First-principles data

compound, theory, remark, result
Na3OCl(100) [Pm-3m] with a ThSe(100) [Fm-3m] overlayer, r²SCAN+rVV10 with HSE06 band edges, this method failed a lab check: a barrier's change between two metals on one substrate, n-type Schottky barrier height 0.13 eV; p-type Schottky barrier height 3.54 eV
"largely disordered PdZr/a-Al2O3 stack, with 7 interfacial O atoms per nm²", r2SCAN, a learned potential made the glass, work function of the separated electrode 4.377 eV